Simulation summary

## CaF2 (space group Fm-3m), La on Ca's site next to a vacancy of F, in its lowest form at each charge
DFT-HSE06 results
remark: the supercell may bias an open shell's anisotropy; not checked against measurements
lowest principal value of the elastic dipole tensor for q = +1, E_F = E_VBM (positive = expansive): 4.6 eV
middle eigenvalue of the elastic dipole tensor, charge state +1, E_F at the valence band maximum (positive for lattice expansion): 5.5 eV
P_max(q = +1, E_F = E_VBM), largest eigenvalue of the elastic dipole tensor (positive = expansion): 5.5 eV

## sphalerite (zinc sulfide), Cd_Zn–v_Zn pair, in the lowest-energy configuration along its migration path
DFT-r2SCAN results
remark: a rival form or path lies close; not checked against measurements
lowest principal value of the elastic dipole tensor for q = -2, E_F = E_VBM (positive = expansive): -0.4 eV
middle eigenvalue of the elastic dipole tensor, charge state -2, E_F at the valence band maximum (positive for lattice expansion): 0.4 eV
P_max(q = -2, E_F = E_VBM), largest eigenvalue of the elastic dipole tensor (positive = expansion): 0.9 eV

## hexagonal germanium dioxide, Al_Ge–v_O pair, energetically preferred configuration in each charge state
DFT-r2SCAN results
remark: not checked against measurements
lowest principal value of the elastic dipole tensor for q = +1, E_F = E_VBM (positive = expansive): -9.8 eV
middle eigenvalue of the elastic dipole tensor, charge state +1, E_F at the valence band maximum (positive for lattice expansion): 0.5 eV
P_max(q = +1, E_F = E_VBM), largest eigenvalue of the elastic dipole tensor (positive = expansion): 5.2 eV

## rhombohedral perovskite lanthanum aluminate, F_O–v_O pair, in the lowest-energy configuration along its migration path
DFT-PBEsol results
remark: rough, as the host's stress is far from linear; a rival form or path lies close; the pair may not be bound; not checked against measurements
lowest principal value of the elastic dipole tensor for q = +1, E_F = E_VBM (positive = expansive): -4.4 eV
middle eigenvalue of the elastic dipole tensor, charge state +1, E_F at the valence band maximum (positive for lattice expansion): 1.3 eV
P_max(q = +1, E_F = E_VBM), largest eigenvalue of the elastic dipole tensor (positive = expansion): 1.5 eV

## sinoite (disilicon dinitride oxide), point defect Ag_i, in the lowest-energy configuration along its migration path
DFT-HSE06 results
remark: the supercell may bias an open shell's anisotropy; not checked against measurements
lowest principal value of the force dipole tensor at defect charge q = 0 (positive when it dilates the crystal): 8.1 eV
P_2 (q = 0), elastic dipole tensor eigenvalue with P_1 ≤ P_2 ≤ P_3 (positive for expansion): 9.2 eV
largest eigenvalue of the defect force-dipole tensor at charge 0 (positive when the defect expands the lattice): 9.4 eV

## ZB indium phosphide, point defect Ir_In, energetically preferred configuration in each charge state
DFT-HSE06 results
lowest principal value of the elastic dipole tensor for q = +1, E_F = E_VBM (positive = expansive): -8.5 eV
middle eigenvalue of the elastic dipole tensor, charge state +1, E_F at the valence band maximum (positive for lattice expansion): -8.2 eV
P_max(q = +1, E_F = E_VBM), largest eigenvalue of the elastic dipole tensor (positive = expansion): -2.9 eV

## 4H-silicon carbide, vanadium on the Si site neighboring a F interstitial, energetically preferred configuration in each charge state
DD-r2SCAN results
remark: not checked against measurements
lowest principal value of the force dipole tensor at defect charge q = 0 (positive when it dilates the crystal): 14.3 eV
P_2 (q = 0), elastic dipole tensor eigenvalue with P_1 ≤ P_2 ≤ P_3 (positive for expansion): 14.9 eV
largest eigenvalue of the defect force-dipole tensor at charge 0 (positive when the defect expands the lattice): 16.6 eV

## hafnon (hafnium silicate), Ti_Hf–v_O pair, energetically preferred configuration in each charge state
DFT-r2SCAN results
remark: not checked against measurements
lowest principal value of the elastic dipole tensor for q = +2, E_F = E_VBM (positive = expansive): -14.0 eV
middle eigenvalue of the elastic dipole tensor, charge state +2, E_F at the valence band maximum (positive for lattice expansion): -5.9 eV
P_max(q = +2, E_F = E_VBM), largest eigenvalue of the elastic dipole tensor (positive = expansion): 6.2 eV